At the HSE06 hybrid DFT level, Tl2AuI3Br2 in #2 shows an enthalpy of formation of -0.5 eV per atom.
According to rev-vdW-DF2, the Zn-Zr-In compound ZnZr4In5 in #123 (remark: doubtful: it includes the strain energy of another functional's geometry) has an enthalpy of formation of -0.2 eV per atom.
According to DFT-LDA, the Pt-Ru-Al compound Pt2RuAl4 in #160 (remark: doubtful: it includes the strain energy of another functional's geometry) has an enthalpy of formation of -0.4 eV per atom.
At the DFT (PBEsol) level, the Hf-Ag compound HfAg8 in #139 shows an enthalpy of formation of 0.0 eV per atom.
At the rVV10 level, CH4N2Te in #14 shows an enthalpy of formation of -0.1 eV per atom.
At the HSE06+D3(BJ) level, TeSe2 in #5 shows an enthalpy of formation of 0.0 eV per atom.
At the r2SCAN meta-GGA level, LaYO2Te in #107 shows an enthalpy of formation of -3.3 eV per atom.
According to DFT-LDA, the Au-Sn compound Au5Sn in #12 (remark: doubtful: it includes the strain energy of another functional's geometry) has an enthalpy of formation of 0.0 eV per atom. Experiment gives Au5Sn (ζ′, hcp, R32) a formation enthalpy of -34.8 kJ/mol.
According to r2SCAN meta-GGA, α-BaZrP2O8 in #12 has an enthalpy of formation of -3.1 eV per atom.
According to WC, LaRhAuGa2 in P4/nmm (remark: doubtful: it includes the strain energy of another functional's geometry) has an enthalpy of formation of -0.7 eV per atom.
At the r2SCAN meta-GGA level, the V-Mo-Fe compound V4Mo3Fe in #123 (remark: doubtful) shows an enthalpy of formation of -0.1 eV per atom.
According to DFT-LDA, Fe3Al2Ge (iron aluminum germanide) in #164 has an enthalpy of formation of -0.4 eV per atom.
According to DFT (PBEsol), Eu2H3I in #164 has an enthalpy of formation of -1.0 eV per atom.
According to DFT (PBEsol), CaTiPb2O6 in P4mm has an enthalpy of formation of -2.1 eV per atom.
According to SevenNet-0 (machine-learned potential), Zn4Se3S in P-43m has an enthalpy of formation of -0.7 eV per atom.
According to WC, Be2Zn3S4Te in R3m (remark: doubtful: it includes the strain energy of another functional's geometry) has an enthalpy of formation of -0.7 eV per atom.
At the HSE06 hybrid DFT level, Ca3SnF2 in Cmcm shows an enthalpy of formation of -2.4 eV per atom.
According to PET-MAD-S 1.6+D3(BJ) (machine-learned potential), C4H4GaI3N2 in #2 has an enthalpy of formation of -0.3 eV per atom.
According to r2SCAN meta-GGA, BaSr2Zn3O6 in C2 has an enthalpy of formation of -2.3 eV per atom.
According to DFT (PBEsol), MgSbS2I in #12 has an enthalpy of formation of -0.8 eV per atom.
At the rSCAN level, In5Ga3Se8 in P3m1 (remark: doubtful: it includes the strain energy of another functional's geometry) shows an enthalpy of formation of -0.7 eV per atom.
According to AM05, stannite Cu2HgSnS4 (remark: doubtful: it includes the strain energy of another functional's geometry) has an enthalpy of formation of -0.3 eV per atom.
At the BEEF-vdW level, the Ba-Sr-Mg compound BaSr4Mg in #38 (remark: doubtful: it includes the strain energy of another functional's geometry) shows an enthalpy of formation of 0.1 eV per atom.
At the PET-OMat-S (machine-learned potential) level, the Ir-Fe compound Ir8Fe in #139 shows an enthalpy of formation of 0.0 eV per atom.